First-principles data

We ran r2SCAN meta-GGA on tetragonal Au5SbSi [P4/mmm, tetragonal] and found that its length of lattice vector a is 4.322 angstrom and its c-axis lattice parameter is 7.047 angstrom.